DFT results

Q: What does r2SCAN+rVV10 give for one H2O molecule in amorphous GeS₂ network (at one cell's lowest site, centred 2.49 Å from the nearest atom of the undisturbed glass, closest contact O to Ge 1.94 Å, at rest) (remark: a learned potential made the glass)?
A: The 7th highest guest harmonic frequency in the frozen-host approximation is 410 cm⁻¹, the 8th highest guest harmonic frequency in the frozen-host approximation is 260 cm⁻¹ and the 9th highest guest harmonic frequency in the frozen-host approximation is 150 cm⁻¹.

Q: What does r2SCAN+rVV10 give for one H2O molecule in amorphous SnO2 (at one cell's lowest site, centred 1.99 Å from the nearest atom of the undisturbed glass, closest contact H to O 1.45 Å, at rest) (remark: a learned potential made the glass; for the intact gas, which may also react with the glass)?
A: The 7th highest guest harmonic frequency in the frozen-host approximation is 460 cm⁻¹, the 8th highest guest harmonic frequency in the frozen-host approximation is 310 cm⁻¹ and the 9th highest guest harmonic frequency in the frozen-host approximation is 290 cm⁻¹.

Q: What does r2SCAN+rVV10 give for one CH4 molecule in amorphous As₂Se₃ network (at one cell's lowest site, centred 2.57 Å from the nearest atom of the undisturbed glass, closest contact H to Se 2.80 Å, at rest) (remark: a learned potential made the glass)?
A: The 13th highest guest harmonic frequency in the frozen-host approximation is 150 cm⁻¹, the 14th highest guest harmonic frequency in the frozen-host approximation is 130 cm⁻¹ and the 15th highest guest harmonic frequency in the frozen-host approximation is 110 cm⁻¹.

Task: estimate the r2SCAN+rVV10 result for one Ar atom in amorphous Hf2Si2O5N2 (at one cell's bottleneck, in a ring of 1 Hf, 5 Si, 4 N and 2 O atoms, centred 2.06 Å from the nearest atom of the undisturbed glass, closest contact Ar to O 2.43 Å, at the transition state) (remark: a learned potential made the glass).
Answer: highest harmonic frequency of the guest (host atoms fixed) 300 cm⁻¹ and harmonic vibrational frequency of the guest's 2nd highest mode with the glass atoms frozen 290 cm⁻¹

Q: What does r2SCAN+rVV10 give for one CH4 molecule in amorphous TiSi₂O₆ network (at one cell's lowest site, centred 3.24 Å from the nearest atom of the undisturbed glass, closest contact H to O 2.45 Å, at rest) (remark: a learned potential made the glass)?
A: The 7th highest guest harmonic frequency in the frozen-host approximation is 1320 cm⁻¹, the 8th highest guest harmonic frequency in the frozen-host approximation is 1310 cm⁻¹, the 9th highest guest harmonic frequency in the frozen-host approximation is 1310 cm⁻¹, the 10th highest guest harmonic frequency in the frozen-host approximation is 180 cm⁻¹, the 11th highest guest harmonic frequency in the frozen-host approximation is 170 cm⁻¹ and the 12th highest guest harmonic frequency in the frozen-host approximation is 150 cm⁻¹.

Q: What does r2SCAN+rVV10 give for one triplet O2 molecule in amorphous Al₂O₃ network (at one cell's lowest site, centred 2.31 Å from the nearest atom of the undisturbed glass, closest contact O to Al 2.39 Å, at rest) (remark: a learned potential made the glass; the search can miss sites where the gas takes an electron or reacts)?
A: The highest harmonic frequency of the guest (host atoms fixed) is 1520 cm⁻¹, the harmonic vibrational frequency of the guest's 2nd highest mode with the glass atoms frozen is 240 cm⁻¹, the 3rd highest harmonic eigenfrequency of the guest with the glass immobilised is 200 cm⁻¹, the 4th highest guest harmonic frequency in the frozen-host approximation is 170 cm⁻¹, the 5th highest guest harmonic frequency in the frozen-host approximation is 160 cm⁻¹ and the 6th highest guest harmonic frequency in the frozen-host approximation is 150 cm⁻¹.

Task: estimate the r2SCAN+rVV10 result for one H2 molecule in amorphous La₂Si₂O₇ network (at one cell's bottleneck, in a ring of 2 La, 3 Si and 5 O atoms, centred 0.85 Å from the nearest atom of the undisturbed glass, closest contact H to O 2.03 Å, at the transition state) (remark: a learned potential made the glass; bonds of the glass change).
Answer: highest harmonic frequency of the guest (host atoms fixed) 4130 cm⁻¹, harmonic vibrational frequency of the guest's 2nd highest mode with the glass atoms frozen 1000 cm⁻¹, 3rd highest harmonic eigenfrequency of the guest with the glass immobilised 870 cm⁻¹, 4th highest guest harmonic frequency in the frozen-host approximation 600 cm⁻¹ and 5th highest guest harmonic frequency in the frozen-host approximation 490 cm⁻¹